DFT results

1. the reaction Ni(EtCp)* → Ni* + (EtCp)* on Ni-terminated δ-Ni2Si(100) (axes b < a < c): rev-vdW-DF2 (remark: this method missed its lab check) activation energy (E_a) relative to the adsorbed reactant state 0.77 eV
2. the reaction CH2NH* → CH2N* + H* on Al-terminated γ-TiAl(110): rev-vdW-DF2 (remark: not checked against measurements) energy of reaction with all species adsorbed separately -1.04 eV